DFT results

According to ωB97M-V/SMD//B3LYP-D4 with 12 explicit outer waters, [In(NO3)2(H2O)4]+ in water (octahedral, singlet, ligand bound by 2 O; ligand, in any protonation state: nitrate) has a total intrinsic atomic orbital charge on the outer waters of 0.53 e. At the ωB97M-V/SMD//B3LYP-D4 with 12 explicit outer waters level, Hf(C6H5O2)(OH)(H2O)5²⁺ (aq) (dodecahedral, singlet, ligand bound by 1 phenolic O and 1 phenolic OH, protonated at coordinated phenolic O; ligand, in any protonation state: catecholate) shows a total intrinsic atomic orbital charge on the outer waters of 0.64 e. According to ωB97M-V/SMD//B3LYP-D4 with 12 explicit outer waters, aqueous-phase [Cu(CO3)(H2O)]− (linear, singlet, ligand bound by 1 O; ligand, in any protonation state: carbonate) has a total intrinsic atomic orbital charge on the outer waters of -0.25 e. At the ωB97M-V/SMD//B3LYP-D4 with 12 explicit outer waters level, [CoF5(OH)]³⁻ dissolved in water (octahedral, S = 2) (remark: a species may have a lower form) shows a total intrinsic atomic orbital charge on the outer waters of -0.79 e. At the ωB97M-V/SMD//B3LYP-D4 with 12 explicit outer waters level, aqueous [Zr(NO3)(OH)(H2O)5]²⁺ (dodecahedral, singlet, ligand bound by 2 O; ligand, in any protonation state: nitrate) shows a total intrinsic atomic orbital charge on the outer waters of 0.72 e. At the ωB97M-V/SMD//B3LYP-D4 with 12 explicit outer waters level, [In(NH3)5(H2O)]³⁺ in aqueous solution (six-coordinate octahedral, total spin 0) shows a total intrinsic atomic orbital charge on the outer waters of 0.39 e. At the ωB97M-V/SMD//B3LYP-D4 with 12 explicit outer waters level, aqueous [Bi(H2PO4)(H2O)7]²⁺ (square antiprismatic, singlet, ligand bound by 1 phosphoryl O, protonated at phosphoryl O ×2; ligand, in any protonation state: phosphate) shows a total intrinsic atomic orbital charge on the outer waters of 0.58 e. At the ωB97M-V/SMD//B3LYP-D4 with 12 explicit outer waters level, [In(C2O4)(H2O)4]+ in water (octahedral, singlet, ligand bound by 2 carboxyl O; ligand, in any protonation state: oxalate) shows a total intrinsic atomic orbital charge on the outer waters of 0.49 e. At the ωB97M-V/SMD//B3LYP-D4 with 12 explicit outer waters level, MnF(H2O)5²⁺ (aq) (octahedral, S = 2) shows a total intrinsic atomic orbital charge on the outer waters of 0.80 e. At the ωB97M-V/SMD//B3LYP-D4 with 12 explicit outer waters level, [Hg(CH3N5)(OH)(H2O)2]+ in water (seesaw, singlet, ligand bound by 1 ring N, protonated at ring N; ligand, in any protonation state: 5-aminotetrazolate) shows a total intrinsic atomic orbital charge on the outer waters of 0.20 e. At the ωB97M-V/SMD//B3LYP-D4 with 12 explicit outer waters level, [Ir(NH3)5(H2O)]³⁺ in aqueous solution (six-coordinate octahedral, total spin 0) shows a total intrinsic atomic orbital charge on the outer waters of 0.46 e. According to ωB97M-V/SMD//B3LYP-D4 with 12 explicit outer waters, [RuF6]³⁻ dissolved in water (S = 1/2 state in an octahedral environment) has a total intrinsic atomic orbital charge on the outer waters of -0.76 e. According to ωB97M-V/SMD//B3LYP-D4 with 12 explicit outer waters, aqueous [CdF4(H2O)2]²⁻ (octahedral, singlet) has a total intrinsic atomic orbital charge on the outer waters of -0.56 e. At the ωB97M-V/SMD//B3LYP-D4 with 12 explicit outer waters level, [Al(C2H6O7P2)(H2O)5]+ in water (octahedral, singlet, ligand bound by 1 phosphoryl O, protonated at alcohol O and phosphoryl O ×2; ligand, in any protonation state: 1-hydroxyethane-1,1-diphosphonate) shows a total intrinsic atomic orbital charge on the outer waters of 0.52 e. According to ωB97M-V/SMD//B3LYP-D4 with 12 explicit outer waters, [Cu(C6H6O7)(H2O)3](aq) (octahedral, doublet, ligand bound by 1 alcohol OH and 2 carboxyl O, protonated at carboxyl O and coordinated alcohol O; ligand, in any protonation state: citrate) has a total intrinsic atomic orbital charge on the outer waters of 0.02 e. According to ωB97M-V/SMD//B3LYP-D4 with 12 explicit outer waters, aqueous [Ag(NH3)(OH)] (linear, singlet) has a total intrinsic atomic orbital charge on the outer waters of -0.21 e. According to ωB97M-V/SMD//B3LYP-D4 with 12 explicit outer waters, [SiO(C6H4O2)(OH)2]²⁻(aq) (tetrahedral, singlet, ligand bound by 1 phenolic O; ligand, in any protonation state: catecholate) has a total intrinsic atomic orbital charge on the outer waters of -0.53 e. According to ωB97M-V/SMD//B3LYP-D4 with 12 explicit outer waters, aqueous [Co(C2O4)(H2O)4]⁺ (octahedral, singlet, ligand bound by 2 carboxyl O; ligand, in any protonation state: oxalate) has a total intrinsic atomic orbital charge on the outer waters of 0.59 e. According to ωB97M-V/SMD//B3LYP-D4 with 12 explicit outer waters, aqueous [MoO3(C2H4NO2)2]²⁻ (octahedral, singlet, ligand bound by 2 amine N and 1 carboxyl O; ligand, in any protonation state: glycinate) has a total intrinsic atomic orbital charge on the outer waters of -0.63 e. At the ωB97M-V/SMD//B3LYP-D4 with 12 explicit outer waters level, aqueous [Ru(C7H5O2)(H2O)5]²⁺ (octahedral, doublet, ligand bound by 1 carboxyl O; ligand, in any protonation state: benzoate) shows a total intrinsic atomic orbital charge on the outer waters of 0.70 e. At the ωB97M-V/SMD//B3LYP-D4 with 12 explicit outer waters level, [Ru(C5H5N)(H2O)5]³⁺ in aqueous solution (octahedral, doublet, ligand bound by 1 ring N; ligand, in any protonation state: pyridine) shows a total intrinsic atomic orbital charge on the outer waters of 0.90 e. According to ωB97M-V/SMD//B3LYP-D4 with 12 explicit outer waters, aqueous [Cu(NO2)(H2O)3] (roughly tetrahedral, singlet, ligand bound by 1 N; ligand, in any protonation state: nitrite) has a total intrinsic atomic orbital charge on the outer waters of 0.04 e. According to ωB97M-V/SMD//B3LYP-D4 with 12 explicit outer waters, aqueous-phase [Nb(C6H5O7)(OH)3]− (octahedral, singlet, ligand bound by 1 alcohol O and 2 carboxyl O, protonated at carboxyl O; ligand, in any protonation state: citrate) has a total intrinsic atomic orbital charge on the outer waters of -0.15 e. According to ωB97M-V/SMD//B3LYP-D4 with 12 explicit outer waters, Sn(NH3)5²⁺ (aq) (roughly square pyramidal, singlet) has a total intrinsic atomic orbital charge on the outer waters of 0.19 e. According to ωB97M-V/SMD//B3LYP-D4 with 12 explicit outer waters, aqueous-phase [MoF7]− (capped octahedral, singlet) has a total intrinsic atomic orbital charge on the outer waters of -0.09 e. According to ωB97M-V/SMD//B3LYP-D4 with 12 explicit outer waters, [Zn(CH2N5)(H2O)5]+ in water (octahedral, singlet, ligand bound by 1 ring N; ligand, in any protonation state: 5-aminotetrazolate) has a total intrinsic atomic orbital charge on the outer waters of 0.13 e. According to ωB97M-V/SMD//B3LYP-D4 with 12 explicit outer waters, aqueous-phase [Zr(C2H4NO2)(OH)4]− (octahedral, singlet, ligand bound by 1 amine N and 1 carboxyl O; ligand, in any protonation state: glycinate) has a total intrinsic atomic orbital charge on the outer waters of -0.42 e. According to ωB97M-V/SMD//B3LYP-D4 with 12 explicit outer waters, [Au(SO3)2]³⁻ dissolved in water (linear, singlet, ligand bound by 2 S; ligand, in any protonation state: sulfite) has a total intrinsic atomic orbital charge on the outer waters of -0.74 e. At the ωB97M-V/SMD//B3LYP-D4 with 12 explicit outer waters level, aqueous [CrO2F2(H2O)] (trigonal bipyramidal, singlet) shows a total intrinsic atomic orbital charge on the outer waters of 0.05 e. According to ωB97M-V/SMD//B3LYP-D4 with 12 explicit outer waters, aqueous [MoO3(C6H4NO2)(OH)]²⁻ (octahedral, singlet, ligand bound by 1 carboxyl O and 1 ring N; ligand, in any protonation state: picolinate) has a total intrinsic atomic orbital charge on the outer waters of -0.54 e. According to ωB97M-V/SMD//B3LYP-D4 with 12 explicit outer waters, [Cu(C2H7NO)(OH)](aq) (linear, singlet, ligand bound by 1 amine N, protonated at alcohol O; ligand, in any protonation state: ethanolamine) has a total intrinsic atomic orbital charge on the outer waters of -0.19 e. At the ωB97M-V/SMD//B3LYP-D4 with 12 explicit outer waters level, Ni(C4H13N3)(H2O)3²⁺ (aq) (octahedral, triplet, ligand bound by 3 amine N; ligand, in any protonation state: diethylenetriamine) shows a total intrinsic atomic orbital charge on the outer waters of 0.36 e.